Computed values

Within r2SCAN+rVV10, chromium in an interstitial position in cubic In₃AlAs₄ (space group P-43m, cubic) (ordered alloy) is found to have a Bader charge of the Cr atom in charge state +2 of 0.89 e and a Bader charge of the Cr atom in charge state +1 of 0.71 e.